Simulation summary

According to HISS, Ni6Ti7 (No. 166) (+1.5% biaxial strain in the (0001) plane, other dimensions held) has a theoretical band gap of 0.00 eV.
According to HSE06, GeLi2S4Zn (No. 42) (remark: doubtful: it includes the strain energy of another functional's geometry) has an energy relative to the I-4 order of 22.74 meV/atom.
In experiments on Al (phase not stated), the Debye temperature is 428 K (low temperature limit). According to r²SCAN, Al (No. 166) has an elastic Debye temperature of 466.2 K.
At the r2SCAN+SOC level, Mo5Ti3 (No. 123) shows a density of states within about 0.2 eV of the Fermi level of 1.053 states/eV per atom.
According to PBEsol, AlAs3Ga4N2 (No. 160) (+1% biaxial strain in the (0001) plane) has a volume of 17.9 Å³ per atom.
According to r2SCAN+rVV10, AuBiSn (No. 216) has a volume of 26.7 Å³ per atom.
At the HSE06 level, Gd2O2Te (No. 139) shows a net magnetic moment of 2.80 μB per atom.
According to r2SCAN+D3(BJ), C5H5ClIN (No. 11) has a formation energy of -0.16 eV per atom.
According to PBEsol, Ir7Al (I4/mmm) has a lowest optical phonon at the zone centre (negative if imaginary) of 101.5 cm⁻¹.
At the PBEsol+D3(BJ) level, C6H12N2O4 (P-1) shows a theoretical band gap of 3.03 eV.
According to r²SCAN, Hf4N8SnZr (No. 38) (+2.4% uniaxial strain along [010]) has an energy relative to the unstrained cell of 11.20 meV/atom and a uniaxial stress, positive in tension of 12.43 GPa.
At the LDA level, ScAg2O4 (I41/a) (+0.75% uniaxial strain along [001]) (remark: doubtful: the average over energy may be far from the value at the Fermi level itself, and can even change the other way) shows a density of states within about 0.4 eV of the Fermi level of 0.513 states/eV per atom.
At the rVV10 level, Br6CoPt (No. 12) (spins ferromagnetic) shows a volume of 28.1 Å³ per atom.
At the PBEsol level, LaO6RuSr2 (No. 2) shows an onset of strong absorption (10 per μm) of 2.026 eV, a reflectance at 589 nm of 27.24 %, a refractive index at 589 nm of 3.068, an extinction coefficient at 589 nm of 0.564, a refractive index at 193 nm of 2.309 and an extinction coefficient at 193 nm of 1.390.
At the r²SCAN level, TaCoNi2 (Amm2) shows a longest distance from Ni to its first shell of neighbours of 2.724 Å.
At the PET-OMAD-S (machine-learned potential) level, As4Ga3In2Sb (No. 119) (-1% uniaxial strain along [100]) shows a volume of 25.9 Å³ per atom.
According to PBE0@PBE, Al2InSb3 (No. 44) (+1.5% shear strain between [010] and [100]) has a theoretical smallest direct gap of 1.974 eV.
According to mTASK, Pd5Pt4 (No. 139) (at 6 GPa) has a theoretical band gap of 0.00 eV.
At the PBEsol+SOC level, PtV3 (No. 221) shows a density of states within about 0.2 eV of the Fermi level of 1.522 states/eV per atom.
At the r2SCAN+SOC level, Cu5Pt (No. 123) shows a volume of 12.2 Å³ per atom.
According to rVV10, C6H8N2 (P21/c) has a formation energy of -0.11 eV per atom.
According to HSE06, Cr4Se8Zr (No. 164) (+0.75% biaxial strain in the (0001) plane) has a largest spin moment on one atom of 3.069 μB.
According to r²SCAN, CoFe2Pt3 (No. 65) has a net magnetic moment of 1.58 μB per atom.
At the PBEsol level, h-PRuZr (-1% biaxial strain in the (11-20) plane) shows a volume of 14.8 Å³ per atom.